Calculated properties

PBEsol predicts that La6N4SeS [C2/m] has a cell volume per atom of 20.4 A^3/atom.
optB88-vdW gives AgCuHfSe₃ [No. 63] a cell volume per atom of 21.0 A^3/atom.
PET-OMat-S (machine-learned potential) predicts that Al₂Hg [No. 225] has a cell volume per atom of 20.9 A^3/atom.
MACE-MPA-0 (machine-learned potential) predicts that V2MoZn [Immm] has a cell volume per atom of 13.8 A^3/atom.